Simulation summary

r2SCAN+rVV10 predicts that a surface Ir atom (bonded to H and 9 Ir, and to C of the adsorbate; level with the adsorbate-free surface's top heavy atom; one of 2 alike) beside reacted SiMe3(NHSiMe3) (split into C4H13NSi2 (on Ir) and 2 × CH3 (on Ir)) on clean Ir(111) (0.98 nm⁻² coverage) (remark: other products may be lower) has a bond length Ir-H of 1.72 Å, a shortest bond length Ir-Ir of 2.68 Å, a longest bond length Ir-Ir of 2.77 Å and a bond length Ir-C (to the adsorbate) of 2.18 Å. r²SCAN gives an O atom (bonded to 1 In, 1 Ga and 1 Zn; 3.34 Å from the defect) at an O vacancy (charge +2; the missing O was bonded to 2 In and 2 Zn; nearest metals In at 2.0 Å, Zn at 2.5 Å, In at 2.6 Å, Zn at 3.1 Å and Zn at 3.3 Å) in reduced-density amorphous InGaZnO$_{4}$ (ρ = 5.53 g cm⁻³) (remark: not checked against measurements; a learned potential made the glass; includes a lasting rearrangement of the glass; without the cell's charged background, about 0.2 eV higher per unit of positive charge; with the core hole its sign may differ) an initial-state O 1s binding-energy shift (relative to its element's mean in the defect-free film) of -0.01 eV and an initial-state O 1s binding-energy shift (relative to the same atom without the defect) of -0.13 eV. transition-state theory on rev-vdW-DF2//r2SCAN+rVV10 predicts that the reaction iPrOH → OiPr* + H* (by O-H scission; iPrOH = isopropanol) on clean Ru(0001) (in-plane cell area 1.01 nm², pressure of the gas 10 Pa) (remark: this method missed its lab check on sticking probabilities; with estimated vibrations) has a Arrhenius activation energy of the reaction from the adsorbed state (250 °C) of 0.47 eV, a log10 of the rate constant of the reaction from the adsorbed state in s⁻¹ (250 °C) of 8.2, a log10 of the reverse rate constant in s⁻¹ (250 °C) of 0.6 and a log10 of the reaction probability per collision (250 °C) of -0.7. r2SCAN ΔSCF on r2SCAN+rVV10 geometries gives a C atom (in C10H24MoN3; bonded to 3 H and N; one of 2 alike) of reacted Mo(NtBu)2(NMe2)2 (split into C10H24MoN3 (on Mo) and C2H6N (on Mo)) on clean Mo(110) (0.65 nm⁻² coverage) (remark: its lab check passed, but had no case like this; other products may be lower) a core-level C 1s binding energy (from the Fermi level, calibrated to one measured line) of 285.49 eV. HSE06-D3//r2SCAN+rVV10 predicts that W(NtBu)2(NMe2)2 adsorbed on hydroxylated anatase TiO2(001), with 4.7 terminal OH per nm² (coverage 0.39 per nm², intact) (remark: not checked against measurements; the real surface's reconstruction is left out) has an adsorption energy (negative if bound) of -1.81 eV. CCSD(T)//ωB97X-D3(BJ) gives the gas-phase dissociative electron attachment e⁻ + GaH2(NEtMe) → GaH(NEtMe)⁻ + H (remark: not checked against measurements) a thermochemical threshold energy at 0 K of 2.15 eV. r2SCAN+rVV10 gives a freestanding polar orthorhombic (Pmn2_1) HfO$_{2}$ (011) slab with 5 cation layers (indexed on a 3.4 × 5.1 × 3.8 Å cell, with 4 H2O taken up on each face per 43 Å² cell, faces named by its polarization as cut) (remark: not checked against measurements; the film left that phase as it relaxed, and what it became depends on the search) an effective coordination number in cation layer 1 (counted from the polarization's positive face) of 6.7, an effective coordination number in cation layer 2 (counted from the polarization's positive face) of 6.7, an effective coordination number in cation layer 3 (counted from the polarization's positive face) of 6.7, an effective coordination number in cation layer 4 (counted from the polarization's positive face) of 6.7 and an effective coordination number in cation layer 5 (counted from the polarization's positive face) of 6.6. harmonic transition-state theory on r2SCAN+rVV10//rev-vdW-DF2 gives the reaction Co(CH3CH(CH3)NCHCHNC(CH3)CH3)(iPr-dad)* → Co(iPr-dad)* + CH3CH(CH3)NCHCHNC(CH3)CH3* on Al/Co-terminated CoAl(110) (iPr-dad: 1,4-diisopropyl-1,4-diazabutadiene) (remark: the same calculation in rev-vdW-DF2 missed its lab check on barriers; the energy of spin polarization is rev-vdW-DF2's; the barrier may be far too high, as the path may not begin at the reactant's lowest pose; the slab's lower magnetic state isn't used) a log10 of the backward rate constant in s⁻¹ (300 °C, per site at unit coverages) of -5.6. BEEF-vdW on rev-vdW-DF2 geometries gives an ordered monolayer of the thiol C12H26S (R-SH → RS* + H*, R = dodecyl, H* on a surface anion) on bare Cu2O(111) (4.84 molecules per nm², 3 per cell) (remark: this kind of calculation missed its lab check; such changes were mostly too negative; a non-stoichiometric surface may be more stable; the molecules pull a cation off the surface, and may etch it) a change in work function on coating (the step in the vacuum level, with no band bending) of -1.35 eV. r²SCAN predicts that an In atom (bonded to 5 O; 2.50 Å from the defect) at interstitial H (charge +1; as a hydroxyl; nearest metals In at 2.5 Å, Ga at 2.7 Å, In at 2.7 Å, In at 2.9 Å and Ga at 2.9 Å) in amorphous In-Ga-Zn-O (In:Ga:Zn = 2:1:2) (remark: not checked against measurements; a learned potential made the glass; without the cell's charged background, about 0.2 eV higher per unit of positive charge; with the core hole its sign may differ) has an initial-state In 1s binding-energy shift (relative to its element's mean in the defect-free film) of 0.45 eV and an initial-state In 1s binding-energy shift (relative to the same atom without the defect) of 0.18 eV. ωB97M-V without VV10//ωB97X-D3(BJ) predicts that gaseous HfF2(NMe2) (name: (dimethylamido)difluorohafnium) has a dipole moment of 2.67 D. rev-vdW-DF2//r2SCAN+rVV10 predicts that HfCl$_{4}$ adsorbed on Ge(100)-(2×1) with one OH and one H per dimer, all OH on the same side of the row (coverage 0.78 per nm², reacted: split into HfOHCl3 (with OH from the surface, on O) and Cl (on Ge), 1 Hf-Cl bond opened) (remark: not checked against measurements; other products may be lower) has a reactive adsorption energy from the gas (negative if exothermic) of -1.55 eV. r2SCAN+rVV10 predicts that one He atom in glassy Si$_{3}$N$_{4}$ (transition structure at the limiting constriction of one cell, 4 Si/4 N ring, centered 1.62 Å from the closest atom of the pristine network, d$_{min}$(He–Si) = 1.78 Å) (remark: a learned potential made the glass) has a harmonic wavenumber of the guest with the glass held still (highest mode) of 1020 cm-1 and a harmonic wavenumber of the guest with the glass held still (2nd highest mode) of 660 cm-1. PBEsol ΔSCF on r2SCAN+rVV10 geometries predicts that an O atom (in C5MoO5; bonded to C; one of 3 alike) of reacted Mo(CO)6 (split into C5MoO5 (on W) and CO (on W)) on clean W(110) (0.88 nm⁻² coverage) (remark: not checked against measurements; other products may be lower) has a core-level O 1s binding-energy shift (relative to O bonded to C in gaseous hexacarbonylmolybdenum, after adding the adsorbate-free surface's work function) of -2.55 eV. HSE06-D3(BJ)//r2SCAN+rVV10 predicts that the reaction InCl2* + F* → In vacancy + InFCl2(g) at a top In atom (originally bonded to 3 O and 3 F) on fluorinated bixbyite In$_{2}$O$_{3}$(111) with 3.4 F/nm² (periodic surface cell, 1.78 nm² in area) (remark: not checked against measurements; a state may be metastable) has a desorption energy of the etch product of 5.84 eV. scalar-relativistic CCSD(T) gives the Cl–Pb pair (neutral atoms, isolated) (lowest-lying state found, central collision (b = 0), energy in the centre-of-mass frame) (remark: not checked against measurements; lacks spin-orbit coupling, which matters here) a distance of closest approach (at 1 eV) of 1.872 Å, a distance of closest approach (at 3 eV) of 1.799 Å, a distance of closest approach (at 10 eV) of 1.639 Å, a distance of closest approach (at 30 eV) of 1.419 Å and a distance of closest approach (at 100 eV) of 1.126 Å. CCSD(T)//ωB97X-D3(BJ) predicts that the gas-phase ion-pair formation e⁻ + AlF3(SMe2) → AlF2(SMe2)⁺ + F⁻ + e⁻ (remark: not checked against measurements) has a thermochemical threshold energy at 0 K of 9.84 eV. r2SCAN+rVV10 gives a full inhibitor layer of (3-aminopropyl)triethoxysilane (bound by APTES + H* → SiC7H18NO2* + C2H6O) on amorphous SiO$_{2}$ surface bearing 4.1 OH groups per nm² (surface cell area 1.45 nm², 1.4 molecules nm⁻²) (remark: one patch of a glass that a learned potential made; the slab has a lower form) a mean length of the Si-O bonds to the surface of 1.64 Å, a mean Bader charge of a molecule's largest adsorbed fragment of 0.95 e and a change in the cell's dipole moment from the uninhibited surface (positive if its positive end points outward) of 0.56 e Å. ωB97M-V without VV10//ωB97X-D3(BJ) predicts that gaseous CrO2Cl (name: chlorodioxochromium) has a dipole moment of 0.97 D. ωB97X-D3(BJ) predicts that gaseous Zr(GeH3)Cl3 (name: trichloro(germyl)zirconium) has a zero-point energy of 0.726 eV, a lowest harmonic wavenumber of 59 cm-1 and a highest harmonic wavenumber of 2156 cm-1. ωB97X-D3(BJ) gives gaseous HBr⁻ (doublet, in loosely held pieces, anion of: hydrogen bromide) (remark: the ion is at best metastable) a Br-H distance of 2.219 Å. ωB97M-V/SMD//B3LYP-D4 gives the aqueous cleavage of the Si-O bond of Si(OH)2F-OSiH3 (a cluster model of SiO2) by OH⁻ (1 further explicit water, etchant at 1 mol/L, associative path) (remark: this method missed its lab check; with so few waters the separated reactants lie too high, so the etchant seems too reactive) a Gibbs energy of the reactant complex relative to the separated reactants (25 °C) of -43.1 kJ/mol, a Gibbs energy of the first transition state relative to the separated reactants (Si-O forms and H transfer, 25 °C) of 5.2 kJ/mol, a Gibbs energy of the intermediate relative to the separated reactants (adduct, 25 °C) of -56.1 kJ/mol, a Gibbs energy of the second transition state relative to the separated reactants (Si-O breaks, 25 °C) of -18.0 kJ/mol and a Gibbs energy of the product complex relative to the separated reactants (25 °C) of -38.8 kJ/mol. HSE gives the hydrogen–oxygen complex (H$_{\mathrm{i}}$–O$_{\mathrm{i}}$) in diamond cubic Si (Fd-3m) (total spin moment of 0 μB in the +1 charge state and 1 μB in the 0 charge state) (remark: one charge is never the lowest (negative U)) a transition level above valence band (+1/0) of 0.97 eV and a transition level below conduction band (+1/0) of 0.17 eV. ωB97X-D3(BJ) gives the gas-phase reaction HfI4 + Si(NH2)3 → HfI3 + SiI(NH2)3 (second reactant: a molecular model of a K centre, which is a threefold Si with an unpaired electron; surface modeled: silicon nitride) a Hf-I distance (reacting bond in the first reactant) of 2.64 Å, a Hf-I Mayer bond order (reacting bond in the first reactant) of 1.26 and a Hirshfeld charge on the Hf in the first reactant of 0.39 e.